{"compound": "chalcopyrite ZnGeN2", "method": "N12", "conduction-band effective mass [m₀]": 0.20}
{"compound": "Ba2AuP", "space_group": "Fm-3m", "method": "r2SCAN+SOC", "conduction-band effective mass [m₀]": 0.17}